## tetragonal ZrO₂, interstitial Ta atom
r2SCAN with HSE06 band edges results
remark: a lower state may be missing; an unsure finite-size correction; such peaks were too low in GaN
emission peak if radiative (hole capture at charge +3): 2.67 eV

## low-density a-InGaZnO₄ (ρ = 4.75 g/cm³), O atom (bonded to 1 In, 1 Ga and 1 Zn; 3.16 Å from the defect) at interstitial H (charge -1; as a hydroxyl; nearest metals Ga at 2.4 Å, In at 2.5 Å, Zn at 2.7 Å, In at 2.9 Å and In at 3.0 Å)
LAK on r2SCAN geometries results
remark: such values missed their lab check; a learned potential made the glass; metals trap two of the electrons, and in HSE06 such forms are almost never as stable as charge +1
quadrupole coupling C_Q of ¹⁷O: 4.38 MHz

## CHBr + H channel of gas-phase CH₂Br dissociation
B2GP-PLYP-D3(BJ)//ωB97X-D3(BJ) results
remark: not checked against measurements; a ground state's spin is unsure
bond dissociation energy at 0 K: 4.40 eV

## AlH₃(N(CH₃)₃) on Al₃Sc(111), mixed Al/Sc termination
r2SCAN+rVV10//rev-vdW-DF2 results
remark: the same calculation in rev-vdW-DF2 missed its lab check; some starts fell apart, so it may be short-lived
adsorption energy (negative if bound): -1.63 eV
formation energy (against Al(s), CH4(g), NH3(g) and H2(g)): 1.30 eV

## single Ru adatom at a densely packed step edge of Mo(110)
transition-state theory on RPBE with r2SCAN+rVV10's prefactor results
remark: the same calculation in r2SCAN+rVV10 missed its lab check on barriers; the prefactor is assumed, and may be tenfold off
rate per path of descending the step by exchange (25 °C): 3.8e-05 s⁻¹
rate per path of descending the step by exchange (100 °C): 0.087 s⁻¹
rate per path of descending the step by exchange (250 °C): 590 s⁻¹
rate per path of descending the step by exchange (400 °C): 79000 s⁻¹

## Ti (P63/mmc), V on Ti's site at the top of the slip by 1/3[-12-10] on (10-10)
PBEsol on r2SCAN geometries results
remark: not checked against measurements; this method finds another magnetic state
segregation energy (on the site nearest the fault plane, negative if bound): -0.065 eV

## WOI3 adsorbed on Si-terminated tetragonal WSi2(112)
rev-vdW-DF2 results
remark: this method missed its lab check; the surface itself rearranges; some starts fell apart, so it may be short-lived
adsorption energy (negative if bound): -3.79 eV
formation energy (against W(s), HI(g), H2O(g) and H2(g)): -4.22 eV

## polar orthorhombic (Pca21) Hf₀.₅Zr₀.₅O₂ with Mn on 3.12% of the cation sites and compensating vacancies on 1.56% of the O sites, 0 GPa, Zr₁₆Hf₁₅MnO₆₃ quasirandom supercell, single configuration
HSE results
mean static permittivity (at fixed strain): 22.7
static permittivity along the long axis a (at fixed strain): 19.6
static permittivity along b (at fixed strain): 24.0
static permittivity along the polar axis c (at fixed strain): 24.3

## Ag solute atom at the [001] symmetric tilt Σ5 (210) grain boundary in face-centred cubic Ir, one solute per 0.83 nm² of boundary area
RPBE results
remark: only its sign in r2SCAN was checked against measurements; the fracture surfaces are metastable
Rice-Wang change in the work of separation per solute atom (negative if embrittling) (solute at its most stable site on either fracture surface): -1.37 eV

## β-Si3N4 (P63/m), vacancy of N, on the N site with 3 Si neighbours at a mean 1.73 Å, net spin 0 μB at charge +3 and 1 μB at charge +2
HISS results
remark: one charge is never the lowest (negative U); such barriers missed their lab check, and real ones can be far lower
Marcus capture barrier (electron capture at charge +3): 1.18 eV
classical capture barrier from the configuration-coordinate curves (hole capture at charge +2): 0.01 eV
Marcus capture barrier (hole capture at charge +2): 0.01 eV

## the 180° domain wall on (10-10) in wurtzite AgI, the zigzag inversion boundary IDB*, at -3% biaxial strain across the polar axis
r2SCAN+rVV10 results
remark: not checked against measurements; small changes of the gap are unreliable
theoretical band gap (of a single domain, on the supercell's k-mesh): 1.71 eV
theoretical band gap (with the walls, on the supercell's k-mesh): 1.60 eV
valence band edge relative to a single domain's: -0.03 eV
conduction band edge relative to a single domain's: -0.15 eV

## a-InGaZnO (In:Ga:Zn = 1:4:1), Ga atom (bonded to 5 O; 3.47 Å from the defect) at an O vacancy (charge 0; the missing O was bonded to 1 In and 2 Ga; nearest metals Ga at 1.6 Å, Ga at 1.7 Å, In at 2.0 Å, Ga at 3.0 Å and Ga at 3.3 Å)
r²SCAN results
remark: not checked against measurements; a learned potential made the glass; with the core hole its sign may differ
initial-state Ga 1s binding-energy shift (relative to its element's mean in the defect-free film): -0.27 eV
initial-state Ga 1s binding-energy shift (relative to the same atom without the defect): -0.03 eV

## aqueous conversion of [HfCl5(H2O)]⁻ (octahedral, singlet) to [HfCl5(H2O)2]⁻ (pentagonal bipyramidal, singlet), reaction balanced with liquid water
PBE0-D3(BJ)/SMD//B3LYP-D4 with no outer waters results
remark: not checked against measurements
standard Gibbs energy change at 25 °C: 28.8 kJ/mol

## AlFI* → AlI* + F* on Al/Ni-terminated NiAl(110)
r2SCAN+rVV10//rev-vdW-DF2 results
remark: the same calculation in rev-vdW-DF2 missed its lab check
activation barrier from the adsorbed reactant: 0.89 eV

## α-Al₂O₃ (R-3c, no. 167), interstitial C atom, defect charge of +2
r²SCAN results
remark: metastable, as the same atoms form a lower defect
Bader charge of O (one atom 1.4 Å from the defect's centre): -1.45 e
Bader charge of O (mean over 2 atoms 1.5 Å from the defect's centre): -1.44 e
Bader charge of Al (one atom 2.0 Å from the defect's centre): 2.49 e
Bader charge of Al (mean over 3 atoms 2.4 Å from the defect's centre): 2.50 e
Bader charge of O (mean over 2 atoms 2.5 Å from the defect's centre): -1.67 e
Bader charge of O (one atom 2.7 Å from the defect's centre): -1.66 e

## α-quartz SiO₂ (P3₂21, no. 154), H-C pair (Hᵢ–C_Si), charge +1, C1 symmetry, local vibrational mode: the 3rd highest of 6
r²SCAN results
remark: its lab check passed, but had no case like this
isotope shift of the harmonic wavenumber (¹³C in place of ¹²C at the defect's C): -38.5 cm-1